Simulation summary

Ta2Mn3O8(211) surface (No. 88)
functional: r2SCAN+U
remark: perhaps lowered by a distortion
surface energy: 0.96 J/m²

Ti2ON (No. 166)
functional: r2SCAN meta-GGA
density ρ: 5.39 g/cm^3
formation energy with respect to competing phases: 39 meV atom⁻¹
cohesive energy: 6.58 eV/atom
density of states at the Fermi level: 0.41 per eV per atom

HfCeSr2O6 (No. 14)
functional: r2SCAN meta-GGA
volume: 14.8 Å³/atom

Sc2Ga3O7H2 (No. 10), temperature: 300
functional: Boltzmann equation in r2SCAN
mean relative phonon linewidth at 300 K (r2SCAN): 90.7 %

PtCo3Si4(2-1-13) surface (No. 146), non-spin-polarized
functional: r2SCAN meta-GGA
surface energy: 1.40 J/m²

Sn2HgCu5Te4Se4 (No. 3)
functional: r2SCAN meta-GGA
density ρ: 6.29 g/cm^3
formation energy with respect to competing phases: 21 meV atom⁻¹
cohesive energy: 3.10 eV/atom
density of states at the Fermi level: 0.33 per eV per atom

Fe7Si3 (R-3m)
functional: r2SCAN meta-GGA
ΔEf: -0.19 eV/atom

AgBi4Te2 (P-3m1)
functional: HSE06, intrinsic part, bands filled at 300 K
spin Hall conductivity σSH from the HSE06 hybrid functional: 522 ħ/e S/cm
unconventional spin Hall conductivity (HSE06, spin polarisation along the spin flow): 227 ħ/e S/cm